PdCu$_5$Zn$_4$ in #12
functional: r2SCAN meta-GGA
elastic constant (C46): 6.4 GPa